Simulation summary

DFT (r2SCAN) run on monoclinic Na2Rh2SnO6 [C2/m, No. 12] finished: EFG V_zz (Sn) = 10.4 ×10²¹ V/m², Sn quadrupolar asymmetry parameter η_Q = 0.32
DFT (r2SCAN) run on rhombohedral Ca2Rh3Si [R-3m, No. 166] finished: EFG V_zz (Ca) = 0.71 ×10²¹ V/m², Ca quadrupolar asymmetry parameter η_Q = 0.00, magnitude of the Ca quadrupole coupling constant = 0.704 MHz, highest ν_NQR(Ca) = 0.151 MHz, EFG V_zz (Rh) = -9.83 ×10²¹ V/m², Rh quadrupolar asymmetry parameter η_Q = 0.46
DFT (r2SCAN) run on tetragonal Y5CoSe4 [I4/m, No. 87] finished: EFG V_zz (Co) = -10.9 ×10²¹ V/m², Co quadrupolar asymmetry parameter η_Q = 0.05, magnitude of the Co quadrupole coupling constant = 111 MHz, highest ν_NQR(Co) = 23.7 MHz, EFG V_zz (Se) = -3.94 ×10²¹ V/m², Se quadrupolar asymmetry parameter η_Q = 0.81
DFT (r2SCAN) run on orthorhombic YPd7Cu5 [Imm2, No. 44] finished: EFG V_zz (Y) = 1.55 ×10²¹ V/m², Y quadrupolar asymmetry parameter η_Q = 0.16
DFT (r2SCAN) run on tetragonal BaMgRuGa2 [P4/mmm, No. 123] finished: EFG V_zz (Ba) = -0.51 ×10²¹ V/m², Ba quadrupolar asymmetry parameter η_Q = 0.00, magnitude of the Ba quadrupole coupling constant = 2.89 MHz, highest ν_NQR(Ba) = 1.44 MHz, EFG V_zz (Mg) = -4.38 ×10²¹ V/m², Mg quadrupolar asymmetry parameter η_Q = 0.00
DFT (r2SCAN) run on ZrTiN2 [P4/mmm] finished: EFG V_zz (Zr) = -0.59 ×10²¹ V/m², Zr quadrupolar asymmetry parameter η_Q = 0.00, magnitude of the Zr quadrupole coupling constant = 2.51 MHz, highest ν_NQR(Zr) = 0.754 MHz, EFG V_zz (Ti) = -0.65 ×10²¹ V/m², Ti quadrupolar asymmetry parameter η_Q = 0.00
DFT (r2SCAN) run on monoclinic Pd6Cu2In [C2/m, No. 12] finished: EFG V_zz (Cu) = -1.11 ×10²¹ V/m², Cu quadrupolar asymmetry parameter η_Q = 0.45, magnitude of the Cu quadrupole coupling constant = 5.92 MHz, highest ν_NQR(Cu) = 3.06 MHz, EFG V_zz (In) = -5.47 ×10²¹ V/m², In quadrupolar asymmetry parameter η_Q = 0.12
DFT (r2SCAN) run on YRh8P2 [C2/m] finished: EFG V_zz (Y) = -3.92 ×10²¹ V/m², Y quadrupolar asymmetry parameter η_Q = 0.39, EFG V_zz (P) = -2.97 ×10²¹ V/m², P quadrupolar asymmetry parameter η_Q = 0.60
r2SCAN+rVV10 run on monoclinic In3SiF7 [Cm, No. 8] finished: EFG V_zz (Si) = -0.16 ×10²¹ V/m², Si quadrupolar asymmetry parameter η_Q = 0.98
DFT (r2SCAN) run on Pd9InGa2 [P4/mmm] finished: EFG V_zz (In) = 0.89 ×10²¹ V/m², In quadrupolar asymmetry parameter η_Q = 0.00, magnitude of the In quadrupole coupling constant = 16.7 MHz, highest ν_NQR(In) = 2.78 MHz, EFG V_zz (Ga) = -0.25 ×10²¹ V/m², Ga quadrupolar asymmetry parameter η_Q = 0.00
DFT (r2SCAN) run on trigonal CaSbAsO6 [P-31c, No. 163] finished: EFG V_zz (O) = -10.4 ×10²¹ V/m², O quadrupolar asymmetry parameter η_Q = 0.91, magnitude of the O quadrupole coupling constant = 6.42 MHz, highest ν_NQR(O) = 1.72 MHz
r2SCAN+rVV10 run on Li2TlInTe4 [I-4] finished: EFG V_zz (Te) = -40.3 ×10²¹ V/m², Te quadrupolar asymmetry parameter η_Q = 0.66
DFT (r2SCAN) run on monoclinic AgBeF3 [C2/c, No. 15] finished: EFG V_zz (Be) = -0.30 ×10²¹ V/m², Be quadrupolar asymmetry parameter η_Q = 0.83, magnitude of the Be quadrupole coupling constant = 0.385 MHz, highest ν_NQR(Be) = 0.214 MHz
DFT (r2SCAN) run on Au3SiBi [Pmn21] finished: EFG V_zz (Si) = -1.45 ×10²¹ V/m², Si quadrupolar asymmetry parameter η_Q = 0.74, EFG V_zz (Bi) = -42.6 ×10²¹ V/m², Bi quadrupolar asymmetry parameter η_Q = 0.36, magnitude of the Bi quadrupole coupling constant = 435 MHz, highest ν_NQR(Bi) = 71.8 MHz
r2SCAN+rVV10 run on tetragonal Ca2GaBi4 [I4/mmm, No. 139] finished: EFG V_zz (Ca) = -0.78 ×10²¹ V/m², Ca quadrupolar asymmetry parameter η_Q = 0.97, magnitude of the Ca quadrupole coupling constant = 0.772 MHz, highest ν_NQR(Ca) = 0.149 MHz, EFG V_zz (Ga) = 2.70 ×10²¹ V/m², Ga quadrupolar asymmetry parameter η_Q = 0.00
DFT (r2SCAN) run on orthorhombic Ti6Zn5Ga [Cmmm, No. 65] finished: EFG V_zz (Ga) = 0.23 ×10²¹ V/m², Ga quadrupolar asymmetry parameter η_Q = 0.40, magnitude of the Ga quadrupole coupling constant = 0.957 MHz, highest ν_NQR(Ga) = 0.491 MHz